An O atom (neighbours Ga at 1.84 Å (which has 3 O), Ga at 1.94 Å (5 O), Ga at 1.99 Å (6 O); 2.9 Å from the defect) at an O vacancy (charge +1; the missing O was bonded to 3 Ga; nearest metals Ga at 1.6 Å, Ga at 1.9 Å, Ga at 2.3 Å, Ga at 3.0 Å and Ga at 3.7 Å) in amorphous Ga2O3 (a-Ga2O3) was studied in HSE06 on r2SCAN geometries (remark: a learned potential made the glass; this form is never the stable one in HSE06), where its Ns↑ − Ns↓ in the atom's PAW sphere equals 0.005 electrons and its l = 1 projected spin population in the atom's PAW augmentation sphere equals 0.048 electrons.

A Ga atom (neighbours O at 1.84, 1.85 and 1.86 Å; nearest metal Zn at 3.15 Å; 1.89 Å from the defect) with the most spin in its sphere at an O vacancy (charge +1; the missing O was bonded to 2 In and 1 Ga; nearest metals Ga at 1.9 Å, In at 1.9 Å, In at 2.5 Å, Zn at 3.2 Å and In at 3.5 Å) in underdense amorphous InGaZnO4 of density 5.53 g/cm³ was studied in r2SCAN meta-GGA (remark: a learned potential made the glass; this form is never the stable one in HSE06), where its Ns↑ − Ns↓ in the atom's PAW sphere equals 0.053 electrons, its l = 1 projected spin population in the atom's PAW augmentation sphere equals 0.070 electrons and its net spin of d character in the atom's projector augmented-wave sphere equals 0.014 electrons.

An In atom (neighbours O at 2.04, 2.05, 2.10 and 2.28 Å; nearest metal Ga at 3.07 Å; 2.33 Å from the defect) at an O vacancy holding one H (charge 0; as H on metal; the missing O was bonded to 3 In and 1 Ga; nearest metals In at 1.6 Å, Ga at 2.2 Å, In at 2.3 Å, In at 3.3 Å and Ga at 3.6 Å) in amorphous InGaO_x (In/Ga = 1/1) was studied in r2SCAN meta-GGA (remark: a learned potential made the glass; this form is never the stable one in HSE06), where its Ns↑ − Ns↓ in the atom's PAW sphere equals 0.025 electrons, its l = 1 projected spin population in the atom's PAW augmentation sphere equals 0.034 electrons and its net spin of d character in the atom's projector augmented-wave sphere equals 0.013 electrons.

An O atom (neighbours Ga at 1.86 Å (which has 3 O), Ga at 1.96 Å (5 O), Ga at 2.05 Å (6 O), Ga at 2.19 Å (5 O); 2.83 Å from the defect) at an O vacancy (charge +1; the missing O was bonded to 3 Ga; nearest metals Ga at 1.8 Å, Ga at 2.0 Å, Ga at 2.3 Å, Ga at 3.2 Å and Ga at 3.7 Å) in amorphous GaZnO_x (Ga/Zn = 5/1) was studied in r2SCAN meta-GGA (remark: a learned potential made the glass; this form is never the stable one in HSE06), where its Ns↑ − Ns↓ in the atom's PAW sphere equals 0.007 electrons and its l = 1 projected spin population in the atom's PAW augmentation sphere equals 0.046 electrons.

Within LAK on r2SCAN geometries, a Zn atom (neighbours O at 1.94, 1.98 and 2.04 Å; nearest metal Zn at 2.82 Å; 1.9 Å from the defect) with the most spin in its sphere at an O vacancy (charge +1; the missing O was bonded to 1 In and 3 Zn; nearest metals Zn at 1.9 Å, Zn at 1.9 Å, Zn at 2.5 Å, In at 2.6 Å and In at 3.3 Å) in amorphous InZnO_x (In/Zn = 1/3) (remark: a learned potential made the glass; it may ionize in a larger cell; this form is never the stable one in HSE06) is found to have a Ns↑ − Ns↓ in the atom's PAW sphere of 0.055 electrons, a l = 1 projected spin population in the atom's PAW augmentation sphere of 0.049 electrons and a net spin of d character in the atom's projector augmented-wave sphere of 0.001 electrons.

Within HSE06 on r2SCAN geometries, an In atom (neighbours O at 2.08, 2.09, 2.14, 2.15 and 2.46 Å; H at 2.02 Å; nearest metal In at 3.16 Å; 2.02 Å from the defect) at an O vacancy holding one H (charge 0; as H on metal; the missing O was bonded to 3 In; nearest metals In at 2.0 Å, In at 2.3 Å, In at 2.5 Å, In at 3.0 Å and In at 3.5 Å) in amorphous In-Ga-Zn-O (In:Ga:Zn = 3:2:1) (remark: a learned potential made the glass; it may ionize in a larger cell; this form is never the stable one in HSE06) is found to have a Ns↑ − Ns↓ in the atom's PAW sphere of 0.009 electrons, a l = 1 projected spin population in the atom's PAW augmentation sphere of 0.015 electrons and a net spin of d character in the atom's projector augmented-wave sphere of 0.005 electrons.

An O atom (neighbours Ga at 1.84 Å (which has 4 O), In at 2.10 Å (5 O), Zn at 2.13 Å (4 O); 2.56 Å from the defect) at interstitial H (charge 0; as H on metal; nearest metals Zn at 1.9 Å, Zn at 2.5 Å, Ga at 2.5 Å, Zn at 2.7 Å and Ga at 3.0 Å) in amorphous In-Ga-Zn-O (In:Ga:Zn = 1:3:2) was studied in HSE06 on r2SCAN geometries (remark: a learned potential made the glass; the structure isn't a minimum in HSE06; this form is never the stable one in HSE06), where its Ns↑ − Ns↓ in the atom's PAW sphere equals 0.004 electrons and its l = 1 projected spin population in the atom's PAW augmentation sphere equals 0.058 electrons.

An O atom (neighbours Ga at 1.89 Å (which has 4 O), Ga at 1.94 Å (3 O), In at 2.23 Å (5 O), In at 2.24 Å (6 O); 2.74 Å from the defect) at an O vacancy (charge +1; the missing O was bonded to 3 Ga; nearest metals Ga at 1.8 Å, Ga at 2.3 Å, Ga at 2.7 Å, Ga at 2.9 Å and Ga at 3.0 Å) in amorphous InGaO_x (In/Ga = 1/2) was studied in LAK on r2SCAN geometries (remark: a learned potential made the glass; it may ionize in a larger cell; this form is never the stable one in HSE06), where its Ns↑ − Ns↓ in the atom's PAW sphere equals 0.007 electrons and its l = 1 projected spin population in the atom's PAW augmentation sphere equals 0.041 electrons.

An H atom (neighbours Zn at 1.72 Å (which has 4 O), In at 1.85 Å (4 O); nearest O at 2.42 and 2.56 Å) at interstitial H (charge 0; as H on metal; nearest metals Zn at 1.7 Å, In at 1.8 Å, Zn at 2.7 Å, Ga at 3.3 Å and In at 3.4 Å) in amorphous In-Ga-Zn-O (In:Ga:Zn = 1:1:2) was studied in LAK on r2SCAN geometries (remark: a learned potential made the glass; the structure isn't a minimum in HSE06; this form is never the stable one in HSE06), where its Ns↑ − Ns↓ in the atom's PAW sphere equals 0.060 electrons.

An H atom (no metal; nearest O at 2.27 and 2.44 Å; H at 0.748 Å) at an O vacancy holding two H (charge +1; as H2; the missing O was bonded to 1 In, 2 Ga and 1 Zn; nearest metals Ga at 2.1 Å, Ga at 2.3 Å, In at 2.4 Å, Zn at 2.8 Å and Ga at 3.4 Å) in amorphous In-Ga-Zn-O (In:Ga:Zn = 2:3:1) was studied in HSE06 on r2SCAN geometries (remark: a learned potential made the glass; this form is never the stable one in HSE06), where its Ns↑ − Ns↓ in the atom's PAW sphere equals 0.005 electrons.

A Zn atom (neighbours O at 1.93, 1.99 and 2.01 Å; nearest metal Zn at 2.69 Å; 2.11 Å from the defect) at an O vacancy holding one H (charge 0; as H on metal; the missing O was bonded to 1 Ga and 2 Zn; nearest metals Ga at 1.8 Å, Zn at 1.9 Å, Zn at 2.1 Å, Zn at 3.0 Å and Ga at 3.4 Å) in amorphous Ga-Zn oxide (Ga:Zn = 1:2) was studied in LAK on r2SCAN geometries (remark: a learned potential made the glass; this form is never the stable one in HSE06), where its Ns↑ − Ns↓ in the atom's PAW sphere equals 0.023 electrons, its l = 1 projected spin population in the atom's PAW augmentation sphere equals 0.040 electrons and its net spin of d character in the atom's projector augmented-wave sphere equals 0.021 electrons.

Within HSE06 on r2SCAN geometries, an H atom (neighbours Zn at 1.72 Å (which has 4 O), Zn at 1.87 Å (4 O); nearest O at 2.23 and 2.31 Å) with the most spin in its sphere at interstitial H (charge 0; as H on metal; nearest metals Zn at 1.7 Å, Zn at 1.9 Å, Zn at 2.5 Å, Zn at 3.1 Å and Zn at 3.1 Å) in amorphous InZnO_x (In/Zn = 1/1) (remark: a learned potential made the glass; the structure isn't a minimum in HSE06; this form is never the stable one in HSE06) is found to have a Ns↑ − Ns↓ in the atom's PAW sphere of 0.236 electrons.

Within r2SCAN meta-GGA, a Zn atom (neighbours O at 2.02, 2.04, 2.07, 2.11 and 2.13 Å; nearest metal Zn at 2.81 Å; 3.73 Å from the defect) at interstitial H (charge 0; as H on metal; nearest metals Zn at 1.7 Å, In at 2.1 Å, In at 2.5 Å, Zn at 2.9 Å and Zn at 3.0 Å) in amorphous InZnO_x (In/Zn = 1/2) (remark: a learned potential made the glass; the structure isn't a minimum in HSE06; this form is never the stable one in HSE06) is found to have a Ns↑ − Ns↓ in the atom's PAW sphere of -0.002 electrons, a l = 1 projected spin population in the atom's PAW augmentation sphere of -0.001 electrons and a net spin of d character in the atom's projector augmented-wave sphere of 0.009 electrons.

An In atom (neighbours O at 2.08, 2.08, 2.14, 2.18 and 2.29 Å; nearest metal In at 3.11 Å; 3.27 Å from the defect) at an O vacancy holding one H (charge 0; as H on metal; the missing O was bonded to 4 In; nearest metals In at 1.9 Å, In at 2.0 Å, In at 2.4 Å, In at 3.8 Å and In at 3.8 Å) in amorphous In-Ga oxide (In:Ga = 3:1) was studied in HSE06 on r2SCAN geometries (remark: a learned potential made the glass; it may ionize in a larger cell; this form is never the stable one in HSE06), where its Ns↑ − Ns↓ in the atom's PAW sphere equals 0.006 electrons, its l = 1 projected spin population in the atom's PAW augmentation sphere equals 0.004 electrons and its net spin of d character in the atom's projector augmented-wave sphere equals 0.001 electrons.

An O atom (neighbours Ga at 1.94 Å (which has 5 O), Ga at 1.97 Å (4 O), Ga at 2.13 Å (5 O), Zn at 2.28 Å (4 O); 1.9 Å from the defect) at an O vacancy (charge +1; the missing O was bonded to 1 Ga and 3 Zn; nearest metals Zn at 1.9 Å, Zn at 2.0 Å, Zn at 2.1 Å, Ga at 2.1 Å and Ga at 3.2 Å) in amorphous Ga-Zn oxide (Ga:Zn = 1:1) was studied in r2SCAN meta-GGA (remark: a learned potential made the glass; this form is never the stable one in HSE06), where its Ns↑ − Ns↓ in the atom's PAW sphere equals 0.009 electrons and its l = 1 projected spin population in the atom's PAW augmentation sphere equals 0.050 electrons.

Within r2SCAN meta-GGA, a Zn atom (neighbours O at 1.99, 1.99, 2.07, 2.14 and 2.31 Å; H at 1.80 Å; nearest metal Zn at 2.50 Å; 1.8 Å from the defect) at interstitial H (charge 0; as H on metal; nearest metals Zn at 1.8 Å, Zn at 1.8 Å, Zn at 1.8 Å, In at 2.9 Å and Zn at 3.3 Å) in amorphous In-Ga-Zn-O (In:Ga:Zn = 5:1:6) (remark: a learned potential made the glass; the structure isn't a minimum in HSE06; this form is never the stable one in HSE06) is found to have a Ns↑ − Ns↓ in the atom's PAW sphere of -0.007 electrons, a l = 1 projected spin population in the atom's PAW augmentation sphere of -0.006 electrons and a net spin of d character in the atom's projector augmented-wave sphere of 0.049 electrons.

An O atom (neighbours Ga at 1.87 Å (which has 3 O), Ga at 2.08 Å (6 O), In at 2.19 Å (5 O), In at 2.39 Å (6 O); 2.68 Å from the defect) at an O vacancy (charge +1; the missing O was bonded to 2 In and 1 Ga; nearest metals Ga at 1.8 Å, In at 2.2 Å, In at 2.6 Å, In at 3.2 Å and In at 3.4 Å) in amorphous InGaO_x (In/Ga = 2/1) was studied in HSE06 on r2SCAN geometries (remark: a learned potential made the glass; it may ionize in a larger cell; this form is never the stable one in HSE06), where its Ns↑ − Ns↓ in the atom's PAW sphere equals 0.008 electrons and its l = 1 projected spin population in the atom's PAW augmentation sphere equals 0.042 electrons.

An O atom (neighbours Ga at 1.81 Å (which has 3 O), Ga at 1.89 Å (4 O), In at 2.36 Å (6 O); 2.26 Å from the defect) at an O vacancy (charge +1; the missing O was bonded to 3 Ga; nearest metals Ga at 1.7 Å, Ga at 1.9 Å, Ga at 2.3 Å, In at 3.5 Å and Ga at 3.7 Å) in amorphous InGaO_x (In/Ga = 1/5) was studied in HSE06 on r2SCAN geometries (remark: a learned potential made the glass; this form is never the stable one in HSE06), where its Ns↑ − Ns↓ in the atom's PAW sphere equals 0.004 electrons and its l = 1 projected spin population in the atom's PAW augmentation sphere equals 0.083 electrons.

Within LAK on r2SCAN geometries, an O atom (neighbours Ga at 1.82 Å (which has 4 O), Zn at 2.02 Å (4 O), In at 2.12 Å (5 O); 2.85 Å from the defect) at an O vacancy (charge +1; the missing O was bonded to 1 In, 1 Ga and 2 Zn; nearest metals Zn at 2.1 Å, Zn at 2.1 Å, In at 2.5 Å, Ga at 2.9 Å and Ga at 3.2 Å) in amorphous In-Ga-Zn-O (In:Ga:Zn = 3:1:2) (remark: a learned potential made the glass; it may ionize in a larger cell; this form is never the stable one in HSE06) is found to have a Ns↑ − Ns↓ in the atom's PAW sphere of 0.004 electrons and a l = 1 projected spin population in the atom's PAW augmentation sphere of 0.024 electrons.

An O atom (neighbours Zn at 1.95 Å (which has 4 O), Zn at 2.08 Å (5 O), In at 2.20 Å (5 O), In at 2.22 Å (6 O); 2.41 Å from the defect) at interstitial H (charge 0; as H on metal; nearest metals Zn at 1.8 Å, In at 2.0 Å, In at 2.7 Å, Zn at 2.9 Å and Zn at 3.6 Å) in amorphous In-Ga-Zn-O (In:Ga:Zn = 5:1:3) was studied in LAK on r2SCAN geometries (remark: a learned potential made the glass; the structure isn't a minimum in HSE06; this form is never the stable one in HSE06), where its Ns↑ − Ns↓ in the atom's PAW sphere equals 0.006 electrons and its l = 1 projected spin population in the atom's PAW augmentation sphere equals 0.153 electrons.

A Zn atom (neighbours O at 1.95, 1.97 and 2.06 Å; nearest metal Zn at 2.70 Å; 1.8 Å from the defect) at an O vacancy (charge +1; the missing O was bonded to 1 Ga and 2 Zn; nearest metals Zn at 1.5 Å, Zn at 1.8 Å, Ga at 2.9 Å, Zn at 3.0 Å and Zn at 3.5 Å) in amorphous GaZnO_x (Ga/Zn = 1/5) was studied in HSE06 on r2SCAN geometries (remark: a learned potential made the glass; it may ionize in a larger cell; this form is never the stable one in HSE06), where its Ns↑ − Ns↓ in the atom's PAW sphere equals 0.041 electrons, its l = 1 projected spin population in the atom's PAW augmentation sphere equals 0.027 electrons and its net spin of d character in the atom's projector augmented-wave sphere equals 0.027 electrons.

An In atom (neighbours O at 2.04, 2.07, 2.10, 2.12 and 2.23 Å; nearest metal In at 3.19 Å; 2.45 Å from the defect) at an O vacancy (charge +1; the missing O was bonded to 3 In and 1 Zn; nearest metals In at 2.0 Å, In at 2.3 Å, Zn at 2.4 Å, In at 2.4 Å and Zn at 3.2 Å) in amorphous In-Ga-Zn-O (In:Ga:Zn = 4:1:1) was studied in r2SCAN meta-GGA (remark: a learned potential made the glass; it may ionize in a larger cell; this form is never the stable one in HSE06), where its Ns↑ − Ns↓ in the atom's PAW sphere equals 0.003 electrons, its l = 1 projected spin population in the atom's PAW augmentation sphere equals -0.001 electrons and its net spin of d character in the atom's projector augmented-wave sphere equals 0.000 electrons.

Within LAK on r2SCAN geometries, an In atom (neighbours O at 2.11, 2.17, 2.18, 2.19, 2.21 and 2.23 Å; nearest metal Zn at 2.88 Å; 3.48 Å from the defect) at an O vacancy holding one H (charge 0; as H on metal; the missing O was bonded to 2 In and 2 Zn; nearest metals Zn at 1.9 Å, In at 2.0 Å, Zn at 2.0 Å, In at 2.5 Å and In at 3.5 Å) in amorphous In-Ga-Zn-O (In:Ga:Zn = 2:1:3) (remark: a learned potential made the glass; it may ionize in a larger cell; this form is never the stable one in HSE06) is found to have a Ns↑ − Ns↓ in the atom's PAW sphere of 0.002 electrons, a l = 1 projected spin population in the atom's PAW augmentation sphere of -0.001 electrons and a net spin of d character in the atom's projector augmented-wave sphere of 0.000 electrons.

An O atom (neighbours Zn at 1.93 Å (which has 4 O), Zn at 2.05 Å (4 O), In at 2.16 Å (6 O), In at 2.23 Å (6 O); 5.12 Å from the defect) at interstitial H (charge 0; as H on metal; nearest metals Zn at 1.7 Å, Zn at 1.7 Å, In at 2.8 Å, Zn at 3.0 Å and In at 3.0 Å) in amorphous In-Zn oxide (In:Zn = 1:5) was studied in LAK on r2SCAN geometries (remark: a learned potential made the glass; the structure isn't a minimum in HSE06; this form is never the stable one in HSE06), where its Ns↑ − Ns↓ in the atom's PAW sphere equals 0.002 electrons and its l = 1 projected spin population in the atom's PAW augmentation sphere equals 0.074 electrons.

An O atom (neighbours Zn at 1.97 Å (which has 4 O), Ga at 1.99 Å (3 O), In at 2.11 Å (6 O), In at 2.43 Å (6 O); 3.01 Å from the defect) at an O vacancy (charge +1; the missing O was bonded to 3 Ga; nearest metals Ga at 1.7 Å, Ga at 2.7 Å, Ga at 3.2 Å, Zn at 3.3 Å and Zn at 3.4 Å) in amorphous In-Ga-Zn-O (In:Ga:Zn = 1:2:1) was studied in r2SCAN meta-GGA (remark: a learned potential made the glass; this form is never the stable one in HSE06), where its Ns↑ − Ns↓ in the atom's PAW sphere equals 0.010 electrons and its l = 1 projected spin population in the atom's PAW augmentation sphere equals 0.042 electrons.

Within r2SCAN meta-GGA, a Ga atom (neighbours O at 1.83, 1.84 and 1.97 Å; nearest metal Zn at 2.70 Å; 1.96 Å from the defect) with the most spin in its sphere at an O vacancy (charge +1; the missing O was bonded to 3 Ga; nearest metals Ga at 1.5 Å, Ga at 2.0 Å, Ga at 2.9 Å, Zn at 3.4 Å and Ga at 3.5 Å) in amorphous GaZnO_x (Ga/Zn = 2/1) (remark: a learned potential made the glass; this form is never the stable one in HSE06) is found to have a Ns↑ − Ns↓ in the atom's PAW sphere of 0.057 electrons, a l = 1 projected spin population in the atom's PAW augmentation sphere of 0.089 electrons and a net spin of d character in the atom's projector augmented-wave sphere of 0.012 electrons.

Within HSE06 on r2SCAN geometries, an H atom (neighbours Zn at 1.72 Å (which has 4 O), In at 1.89 Å (4 O); nearest O at 2.49 and 2.52 Å) at interstitial H (charge 0; as H on metal; nearest metals Zn at 1.7 Å, In at 1.9 Å, In at 3.4 Å, In at 3.5 Å and Zn at 3.6 Å) in amorphous In-Ga-Zn-O (In:Ga:Zn = 3:1:1) (remark: a learned potential made the glass; the structure isn't a minimum in HSE06; this form is never the stable one in HSE06) is found to have a Ns↑ − Ns↓ in the atom's PAW sphere of 0.129 electrons.

A Zn atom (neighbours O at 1.91, 1.94 and 1.95 Å; nearest metal Ga at 3.03 Å; 2.52 Å from the defect) at an O vacancy holding one H (charge 0; as H on metal; the missing O was bonded to 1 In and 2 Zn; nearest metals Zn at 1.8 Å, In at 2.2 Å, Zn at 2.5 Å, Zn at 2.8 Å and Zn at 3.0 Å) in amorphous In-Ga-Zn-O (In:Ga:Zn = 1:3:6) was studied in r2SCAN meta-GGA (remark: a learned potential made the glass; it may ionize in a larger cell; this form is never the stable one in HSE06), where its Ns↑ − Ns↓ in the atom's PAW sphere equals 0.027 electrons, its l = 1 projected spin population in the atom's PAW augmentation sphere equals 0.026 electrons and its net spin of d character in the atom's projector augmented-wave sphere equals 0.008 electrons.

Within r2SCAN meta-GGA, an O atom (neighbours Ga at 1.84 Å (which has 3 O), In at 2.12 Å (4 O), In at 2.23 Å (6 O); 3.05 Å from the defect) at an O vacancy (charge +1; the missing O was bonded to 2 In, 1 Ga and 1 Zn; nearest metals Ga at 1.8 Å, Zn at 1.9 Å, In at 2.7 Å, In at 2.7 Å and Zn at 3.3 Å) in amorphous In-Ga-Zn-O (In:Ga:Zn = 2:1:2) (remark: a learned potential made the glass; this form is never the stable one in HSE06) is found to have a Ns↑ − Ns↓ in the atom's PAW sphere of 0.005 electrons and a l = 1 projected spin population in the atom's PAW augmentation sphere of 0.056 electrons.

An In atom (neighbours O at 2.11, 2.13, 2.14, 2.19 and 2.27 Å; nearest metal In at 3.12 Å; 5.43 Å from the defect) at an O vacancy holding one H (charge 0; as H on metal; the missing O was bonded to 4 In; nearest metals In at 1.9 Å, In at 2.3 Å, Zn at 2.6 Å, In at 2.8 Å and In at 2.9 Å) in amorphous In-Ga-Zn-O (In:Ga:Zn = 10:1:1) was studied in LAK on r2SCAN geometries (remark: a learned potential made the glass; it may ionize in a larger cell; this form is never the stable one in HSE06), where its Ns↑ − Ns↓ in the atom's PAW sphere equals 0.002 electrons, its l = 1 projected spin population in the atom's PAW augmentation sphere equals -0.001 electrons and its net spin of d character in the atom's projector augmented-wave sphere equals 0.000 electrons.